[r²SCAN] CoGa4La (space group Cmcm, no. 63): EFG V_zz (La) = 6.90 ×10²¹ V/m², lanthanum electric field gradient (EFG) asymmetry parameter = 0.81, absolute value of the nuclear quadrupole coupling constant of lanthanum = 34.4 MHz, highest NQR transition frequency for La = 6.85 MHz, EFG V_zz (Co) = -1.29 ×10²¹ V/m², cobalt electric field gradient (EFG) asymmetry parameter = 0.68
[r²SCAN] CoGeHY (space group P4/nmm, no. 129): maximum local spin magnetic moment μ_spin within a sphere = 0.78 μ_B